V_O + H near the interface of a-Al2O3 on a-In3GaZn2O8, z = 1.3 Å into amorphous In3GaZn2O8, with z = 0 at interface 1 by r2SCAN (remark: one site in one model; one charge is only metastable; the passivant doesn't stay bonded at the defect; includes a wider rearrangement of the stack; the same calculation in HSE06 missed its lab check) -> (+3/+2) charge transition level above the VBM of amorphous In3GaZn2O8 2.56 eV
an O vacancy with added NH near the interface of amorphous HfO2 on amorphous In3GaZn2O8, 0.5 Å into the amorphous In3GaZn2O8 from interface 1 by TASK (remark: one site in one model; the glass itself may hold the carrier; the passivant doesn't stay bonded at the defect; includes a wider rearrangement of the stack; the same calculation in HSE06 missed its lab check) -> (+4/0) charge transition level above the VBM of amorphous In3GaZn2O8 0.15 eV